Calculated properties

crystal	symmetry	theory	result
FeTaZr₂	P4mm	r2SCAN	volume-specific absorption cross-section σ_abs/V of a small sphere in H₂O (400–700 nm) 13 μm²/μm³; volume-specific absorption cross-section σ_abs/V of a small sphere in H₂O (700–1350 nm) 3.5 μm²/μm³
Mg₅Zn	Cm	r2SCAN	Bader partial charge averaged over Zn sites -2.30 e
CuGaMg₂	Cmcm	r2SCAN	reflectivity for light of wavelength 450 nm 72 %; reflectivity for light of wavelength 550 nm 68 %; reflectivity for light of wavelength 633 nm 66 %; reflectivity for light of wavelength 650 nm 67 %
GaS	P6̄m2	r2SCAN+rVV10	electron density-of-states effective mass 2.6 m₀; effective density of states at the conduction band edge at 300 K 1.1e+20 cm⁻³; splitting between the lowest and second-lowest conduction bands 0.00 eV; hole effective mass 0.53 m₀; DOS effective mass m*_DOS (holes) 1.1 m₀; valence-band effective DOS at 300 K 3e+19 cm⁻³
HfCr6P4	P-6m2	r2SCAN	magnetization 0.055 T; spin polarization ratio at the Fermi level -12 %
RuZr₅	P4/mmm	r2SCAN	ε″ (interband, 0.5 eV) 110; ε″ (interband, 0.75 eV) 68; ε″ (interband, 1 eV) 41; ε″ (interband, 1.25 eV) 26; ε″ (interband, 1.5 eV) 21; ε″ (interband, 2 eV) 21
NbRhTa₂	P4₂/mmc	r2SCAN	tantalum 5d occupation number per atom 3.9; DOS-weighted average of E − EF over occupied Ta 5d states -2.40 eV; niobium 4d occupation number per atom 4.2; DOS-weighted average of E − EF over occupied Nb 4d states -2.39 eV; rhodium 4d occupation number per atom 8.1; DOS-weighted average of E − EF over occupied Rh 4d states -3.36 eV
Ca₆PtRh₂	Immm	r2SCAN	Bader partial charge averaged over Ca sites 1.18 e; Bader partial charge averaged over Rh sites -2.32 e; Bader partial charge averaged over Pt sites -2.43 e